First-principles data

Ga_Ru defect 4.2 Å below the Ru(0001) surface
functional: rev-vdW-DF2
remark: this method missed its lab check on pure metals
substitution energy (Ga taken from gaseous GaH3 minus 3/2 H2, Ru returned to solid Ru): -1.48 eV

amorphous indium gallium zinc oxide with an atomic ratio of In:Ga:Zn = 10:1:1, O atom (neighbours In at 2.04 Å (which has 5 O), In at 2.14 Å (6 O), In at 2.17 Å (6 O)), defect-free, quenched sample 3, rearranged to a lower form, 1 eV broadening, energy scale calibrated to ZnO's measured peak
functional: r²SCAN with a full core hole
remark: such values missed their lab check; a learned potential made the glass
onset of the O K-edge absorption (where the cross-section reaches 0.25 Mb): 531.46 eV
centroid of the O K-edge absorption (over 528 to 548 eV): 538.26 eV
peak energy of the O K-edge absorption (1st of 3 peaks): 533.4 eV
peak energy of the O K-edge absorption (2nd of 3 peaks): 536.1 eV
peak energy of the O K-edge absorption (3rd of 3 peaks): 538.4 eV

gas-phase reaction Cu(dmp) → Cu + dmp, dmp: 3-dimethylaminopropyl
functional: a collision-limit estimate on ωB97M-V//PBE0-D3(BJ)
remark: not checked against measurements
log10 of an upper bound on the high-pressure rate constant in s⁻¹ (200 °C): -9.8
log10 of an upper bound on the high-pressure rate constant in s⁻¹ (300 °C): -5.1
log10 of an upper bound on the high-pressure rate constant in s⁻¹ (400 °C): -1.7

gaseous NiCpH, name: (cyclopentadienyl)hydridonickel
functional: ωB97M-V//ωB97X-D3(BJ)
remark: spin-contaminated
change in the cation's energy on relaxing from the neutral's geometry (the cation is rearranged): -1.69 eV

low quartz (SiO2), vacant oxygen site, charge -1, spin 1/2, about C1 symmetry, nucleus: O with 2 Si at 1.60 to 1.61 Å, 3.79 Å from the atom with the most spin
functional: PBEsol on HSE06 geometries
remark: a lower, rearranged state exists
isotropic ¹⁷O hyperfine coupling a: -11.1 MHz
axial ¹⁷O hyperfine coupling b (A∥ = a + 2b): -0.66 MHz
quadrupole coupling eQVzz/h of ¹⁷O: -5.28 MHz
net spin on the atom (in its Voronoi cell): 0.022 electrons

P substituting for Ti at the coincidence interface of C54 TiSi2(001) with Ti-terminated TiN(111), one solute atom per 1.38 nm², matched at 7:19 surface cells, rotated by 4.2°, TiN strained by -3.1% and -3.6%, with a the shortest axis and c the longest
functional: r2SCAN
remark: this method missed its lab check; an idealized interface, with no sites tried inside the TiN; the host has moments that may be an artifact; the interface was relaxed in a higher electronic state; the conductor would break within itself first
Rice-Wang change in the work of separation per solute atom (negative if embrittling) (solute on the TiSi2 fracture surface): -1.18 eV
change in the work of separation per area (solute on the TiSi2 fracture surface): -0.14 J/m²

P42/nmc-phase HfO2 with 12.5% Y and 6.25% Si cation substitution, compensated by vacancies on 3.12% of the O sites, stress-free, one quasi-random Hf26Y4Si2O62 cell
functional: r²SCAN+rVV10
mean Bader charge of Y: 2.26 e
mean Bader charge of Hf: 2.73 e
mean Bader charge of Si: 3.31 e
mean Bader charge of O: -1.40 e

Ge, substitutional sulfur, net spin 1 μB at charge +1 and 0 μB at charge 0
functional: DD-r²SCAN
remark: it has rearranged away from the named sites; the carrier changes its orbital on the way; one vibration describes it poorly; such barriers missed their lab check, and real ones can be far lower
classical capture barrier from the configuration-coordinate curves (hole capture at charge 0): 0.02 eV

pristine (100) surface of TiN, bis(ethylcyclopentadienyl)ruthenium adsorbed on a full inhibitor layer of methanethiol (bound by MeSH → CH3S* + ½ H2; 6.2 per nm²), less one molecule per cell,, 1.78 nm² cell
functional: transition-state theory on r²SCAN+rVV10
remark: not checked against measurements; with estimated vibrations
Arrhenius activation energy of molecular desorption (250 °C): 0.56 eV
log10 of the prefactor of molecular desorption in s⁻¹ (250 °C): 18.2
log10 of the rate constant of molecular desorption in s⁻¹ (150 °C): 11.5
log10 of the rate constant of molecular desorption in s⁻¹ (250 °C): 12.8

hydroxylated α-Al2O3(0001), with 15.3 bridging OH per nm², band of the bend of OH bonded to two Al (the 3rd highest in wavenumber of 3 such; one mode per cell) at the reacting site before the step O-H* + HfCl4 → O-HfCl3* + HCl, 1.4 nm² cell
functional: PBEsol
remark: not checked against measurements; less sure, as it couples to atoms that were held; rough, from few k-points
infrared intensity (per cell, summed over both in-plane directions): 680 km/mol

alpha-AlF3 (R-3c), substitutional sodium impurity at the aluminum site
functional: r2SCAN
remark: this charge state isn't settled
distance from the Na atom to its nearest neighbour, F (charge -1): 1.99 Å
displacement of the Na atom from the lattice site (charge -1): 0.24 Å
distance from the Na atom to its nearest neighbour, F (charge -2): 2.08 Å
displacement of the Na atom from the lattice site (charge -2): 0.00 Å

gaseous Ta(NH2)3, name: triamidotantalum
functional: ωB97M-V//ωB97X-D3(BJ)
Ta 5d share of the orbital emptied by vertical ionization: 62 %
Ta 6s share of the orbital emptied by vertical ionization: 35 %
root-mean-square radius of the orbital emptied by vertical ionization: 1.7 Å

Ta (Im-3m), tantalum vacancy migration, self-diffusion
functional: optB86b-vdW on r²SCAN geometries
remark: not checked against measurements
migration barrier (in all three dimensions): 0.79 eV

second transition state in the aqueous oxidation of the Si-Sn bond of SiH2(OH)-SnH3 (a cluster model of SiGeSn) by peracetic acid, 3 further explicit waters, etchant at 1 mol/L, multistep oxidation; at this point: Sn-O forms, Si-Sn breaks, O-O breaks and H transfer
functional: ωB97M-V/SMD//B3LYP-D4
Si-Sn Wiberg bond order (bond to the leaving group): 0.83
intrinsic atomic orbital charge on the central Si: 0.90 e
intrinsic atomic orbital charge on the leaving Sn: 0.39 e

monoclinic ZrO2, substitutional germanium impurity at the zirconium site, in its lowest form at each charge
functional: HSE06
remark: not checked against measurements
lowest principal value of the elastic dipole (positive if it expands the crystal) (charge -2, Fermi level at the valence band top): 6.7 eV
middle principal value of the elastic dipole (positive if it expands the crystal) (charge -2, Fermi level at the valence band top): 8.4 eV
highest principal value of the elastic dipole (positive if it expands the crystal) (charge -2, Fermi level at the valence band top): 17.5 eV

amorphous indium gallium zinc oxide with an atomic ratio of In:Ga:Zn = 2:2:1, O atom (bonded to 2 In and 1 Ga; 3.40 Å from the defect) at interstitial H (charge +1; as a hydroxyl; nearest metals Ga at 2.5 Å, Zn at 2.6 Å, In at 2.8 Å, In at 2.8 Å and In at 3.0 Å)
functional: LAK on r²SCAN geometries
remark: such values missed their lab check; a learned potential made the glass
quadrupole coupling C_Q of ¹⁷O: 4.51 MHz

a single Pt adatom on Cu(100)
functional: r²SCAN+rVV10
remark: this method missed its lab check on barriers
hopping diffusion barrier in the easiest direction: 1.019 eV
barrier for exchange with a surface atom: 0.805 eV

vacuum-separated Hf0.5Zr0.5O2 (111) slab containing 5 cation planes and constructed from the non-centrosymmetric orthorhombic structure (space group Pca2_1), polar axis c, Hf and Zr in alternate planes, with 1 × (OH⁻ added on the positive face and H⁺ added on the negative face) per 45 Å² cell
functional: r²SCAN+rVV10
remark: not checked against measurements
mean cation Bader charge in cation layer 1 (counted from the polarization's positive face): 2.65 e
mean cation Bader charge in cation layer 2 (counted from the polarization's positive face): 2.67 e
mean cation Bader charge in cation layer 3 (counted from the polarization's positive face): 2.67 e
mean cation Bader charge in cation layer 4 (counted from the polarization's positive face): 2.68 e
mean cation Bader charge in cation layer 5 (counted from the polarization's positive face): 2.65 e

wurtzite Al0.67Sc0.33N with 2.08% Hf on the cation sublattice and 2.08% C on the anion sublattice, stress-free, one quasi-random Al31Sc16HfCN47 cell, single domain
functional: PBEsol
remark: not checked against measurements
elastic constant C11: 293 GPa
elastic constant C12: 153 GPa
elastic constant C13: 132 GPa
elastic constant C33: 172 GPa
elastic constant C44: 101 GPa

N dangling bond bonded to two Si, close to the interface of Si2N2O on (001) Si, 0.9 Å into the amorphous Si2N2O from interface 1, total charge 0, reaction: N-H → bare N + H in a nearby bond
functional: r2SCAN
remark: one path at one site in one model; the bonds that change differ from those named; not checked against measurements
forward barrier: 2.44 eV
reverse barrier: 1.90 eV
reaction energy (final less initial state): 0.55 eV

gadolinium- and germanium-doped Pca2_1 HfO2 with the two dopants on 12.5% and 6.25% of the cation sites respectively and 3.12% of the O sites vacant for charge compensation, stress-free, one quasi-random Hf26Gd4Ge2O62 cell
functional: r²SCAN+rVV10
effective coordination number of O: 3.1
mean bond length of O: 2.099 Å

a Ga dangling bond (backed by three As) near the interface of Al2O3 on In0.5Ga0.5As(110), 0.8 Å into the In0.5Ga0.5As from interface 2, the lower (110) face of In0.5Ga0.5As against Al2O3, Fermi level at the VBM of In0.5Ga0.5As, against H2 molecules
functional: r2SCAN
remark: one site in one model; not checked against measurements
formation energy from the H-passivated site (charge +1): -0.16 eV
formation energy from the H-passivated site (charge 0): 0.75 eV
formation energy from the H-passivated site (charge -1): 1.74 eV

monoclinic HfO2 (P21/c), substitutional tin impurity at the hafnium site adjacent to a substitutional aluminum impurity at the hafnium site, charge -1, atom: Al with 6 O at 1.85 to 2.10 Å, part of the defect
functional: r2SCAN
Bader charge of Al (ground state): 2.52 e

Ia-3 phase of In2O3 with tungsten incorporated at 3.12% of its indium sites (9.5×10²⁰ dopants per cm³), periodic array of neutral dopants, site beside 6 O, at the undoped r2SCAN lattice, site symmetry 2, no spin-orbit coupling
functional: r2SCAN
remark: not checked against measurements; another form is close in energy, and other methods may prefer it
magnetic moment per dopant: 1.88 μB
magnetic moment on W: 1.42 μB
magnetic moment on W's neighbors: 0.03 μB

single Cs atom on free-standing monolayer 1H-WS2 with a single W vacancy, where it lands
functional: r²SCAN+rVV10
remark: this method missed its lab check
distance from the sheet's mid-plane: 4.30 Å

interstitial H near the a-SiO2/a-InGaZnO4 interface in structure model 2, 4.0 Å into the amorphous SiO2 from interface 2, bonded to 1 O at charge +1, bonded to 1 Si at charge -1, Fermi level at the VBM of amorphous InGaZnO4, against H2 molecules
functional: r2SCAN
remark: one site in one model; its depth differs with its charge; not checked against measurements
formation energy (charge +1): -2.39 eV

a-InGaZnO4, O atom (bonded to 2 In and 1 Ga at 1.86 to 2.31 Å), defect-free, quenched sample 3
functional: LAK on r²SCAN geometries
remark: such values missed their lab check; a learned potential made the glass
quadrupole coupling C_Q of ¹⁷O: 3.45 MHz

[CrO2(OH)2] = [CrO3(OH)]⁻ + H⁺ in aqueous solution
functional: ωB97M-V/SMD//B3LYP-D4 with 12 explicit outer waters plus a DLPNO-CCSD(T) correction found without them
remark: the same calculation in ωB97M-V/SMD missed its lab check; the method's mean absolute error on like measurements is 1.9 log units; a large T1 diagnostic; a species often fell apart among outer waters
pKa at 25 °C: -3.1

bare MgO(100), surface Mg atom (bonded to 5 O, and to Cl of the adsorbate; 0.1 Å above the adsorbate-free surface's top heavy atom) beside intact adsorbed AlMe2Cl, coverage 0.71 per nm²
functional: r²SCAN ΔSCF on r²SCAN+rVV10 geometries
remark: its lab check passed, but had no case like this
core-level Mg 2p3/2 binding-energy shift (relative to the substrate's own line): 0.64 eV
initial-state part of the Mg 2p3/2 shift (relative to the substrate's own line): 0.48 eV
final-state (screening) part of the Mg 2p3/2 shift (relative to the substrate's own line): 0.16 eV

ScGe (Cmcm)
functional: HSE06
remark: not checked against measurements
ballistic conductance per area (across the (111) plane): 0.562 ×10¹⁵ S/m²
ballistic conductance per area (mean over all planes): 0.471 ×10¹⁵ S/m²

non-crystalline In-Ga oxide of metal composition In:Ga = 1:1, O atom (bonded to 2 In and 1 Ga; 3.64 Å from the defect) at an O vacancy holding one H (charge -1; as H on metal; the missing O was bonded to 3 In and 1 Ga; nearest metals Ga at 1.7 Å, In at 1.8 Å, In at 2.5 Å, Ga at 3.6 Å and Ga at 3.7 Å)
functional: r2SCAN
remark: such values missed their lab check; a learned potential made the glass; metals trap two of the electrons, and in HSE06 such forms are almost never as stable as charge +1
quadrupole coupling C_Q of ¹⁷O: 5.13 MHz
field-gradient asymmetry η: 0.57

180° DW on (11-20) in wurtzite-type AgI, the armchair inversion boundary, at -3% biaxial strain across the polar axis
functional: HSE06 on r²SCAN+rVV10 geometries
remark: not checked against measurements; small changes of the gap are unreliable
calculated band gap (of a single domain, on the supercell's k-mesh): 2.46 eV
calculated band gap (with the walls, on the supercell's k-mesh): 2.41 eV
valence band edge relative to a single domain's: -0.04 eV
conduction band edge relative to a single domain's: -0.09 eV